Computed values

a bilayer of α-In2Se3 (fourfold side up) on α-In2Se3 (fourfold side down) in AbBcA AcBbA stacking (under a vertical pressure of 4 GPa, sites lettered from the bottom, anions in capitals) was studied in optB86b-vdW (remark: not checked against measurements; a layer's own planes slip at some shifts, so it may keep its form only by symmetry; sensitive to the choice of valence shells), where its energy (enthalpy) relative to AbBcA BaCcB stacking equals 402.98 meV per unit cell and its interlayer distance between facing atomic planes equals 3.310 angstrom.